DFT results

S at a subsurface interstitial site of the Co/Si-terminated CoSi2(110) surface, 1.2 S atoms/nm², most stable site 2.15 to 4.3 Å deep by rev-vdW-DF2 (remark: this method missed its lab check on pure metals; a host atom moved far off its site) → absorption energy (S taken from gaseous H2S minus H2, negative if exothermic) 3.26 eV, energy relative to S on the surface 4.60 eV